We ran DFT-r2SCAN on WTa2 (P-3m1) and found that its volume is 17.2 Å³/atom. We ran DFT-PBE on BaSrZr2O6 (Amm2) (-3% biaxial strain in the (010) plane) and found that its longest distance from O to its first shell of neighbours is 2.115 Å and its strain normal to the (010) plane is 2.121 %. We ran DFT-r2SCAN on TiPtSiGe (Pmc2_1) ((001) in-plane biaxial strain of +1.5%) and found that its volume is 16.3 Å³/atom. When a freestanding sheet of Pt3SSe2Te3 is calculated with DFT-PBEsol (remark: doubtful), the density of states within about 0.2 eV of the Fermi level is 0.269 states/eV per atom.